GaAl3InCuSe8 in #160
functional: HSE
calculated minimum vertical band gap: 1.004 eV

Pt4SiP in R-3m
functional: r²SCAN
mean atomic volume: 15.5 Å^3/atom

W3Nb2Zr in #123
functional: HSE
bulk modulus K: 216 GPa

ZrHfLu4N6 in #12
functional: HSE
mean density of states in a window of roughly ±0.4 eV centred on E_F: 0.145 states/eV per atom
formation energy referenced to the P-3m1 phases of Lu2HfN3 and Lu2ZrN3: -0.561 meV/atom

Sn2NbS2Se4 in #156
functional: rVV10
E_f: -0.49 eV/atom

BaPt3Ni2 in P6/mmm
functional: r²SCAN
mean atomic volume: 17.4 Å^3/atom

SnGeO2 in P4mm, -4.5% biaxial strain in the (001) plane
functional: DFT-LDA
lowest zone-center optical phonon frequency (negative if imaginary): 134.3 cm⁻¹

Hg3S2Te in I-4m2
functional: GGA-PBEsol
bulk modulus K: 53 GPa